Calculated properties

When Rh2Si [#62] is calculated with revTPSS, the average volume per atom is 12.9 Å³/atom.